DFT results

MN12-L gives Sr4CdHgP2As2 in Pm a calculated Eg (direct) of 0.395 eV. DFT-PBEsol gives rhombohedral Au2SnGeBr6 in R-3, rhombohedral a CBM effective mass of 0.23 m_0. DFT-PBEsol gives cubic CaHg3F8 in Pm-3m, cubic a CBM effective mass of 0.38 m_0. EAM (force field) predicts that Ta5Ni in P2/m has a highest Γ-point phonon frequency of the simulation cell of 179.3 cm⁻¹. DFT-HSE06 gives cubic YZrF6 in Fm-3m, cubic (+1.5% uniaxial strain along [110]) a near-Fermi-level density of states (DOS, window half-width ≈ 0.2 eV) of 0.494 states/eV per atom, a strain energy per atom of -11.46 meV atom⁻¹ and an axial stress under uniaxial loading (tensile positive) of -1.200 GPa. DFT-HSE06 predicts that tetragonal CuGaI4 in I-4, tetragonal (at 2 GPa) has a lowest zone-center optical phonon frequency (negative if imaginary) of 45.91 cm⁻¹. DFT-HSE06 gives monoclinic CuScO2 in C2/m, monoclinic a calculated E_gap of 3.6 eV. As measured, CuScO2 (phase not stated) has an optical gap of 3.3 eV. SOGGA predicts that orthorhombic Fr3CsBr4Cl4 in Amm2, orthorhombic has a calculated E_gap of 2.6 eV. DFT-PBEsol gives trigonal Cd3ZnSe4 in P3m1, trigonal (remark: without LO-TO splitting) a maximum zone-center phonon frequency (no LO-TO splitting) of 219 cm⁻¹. SevenNet-l3i5 (machine-learned potential) gives monoclinic LuNbS4 in C2/c, monoclinic a cell volume per atom of 21 A^3/atom. PET-MAD-S 1.6 (machine-learned potential) gives hexagonal ScZrCu2Ga2 in P-6m2, hexagonal an E_form of -0.5 eV atom⁻¹. DFT-PBEsol predicts that Sr2AuBiO6 in C2/m (+1.6% biaxial strain in the (010) plane) has a strain energy per atom of 3.389 meV atom⁻¹ and an average in-plane normal stress (+ tensile, − compressive) of 2.241 GPa.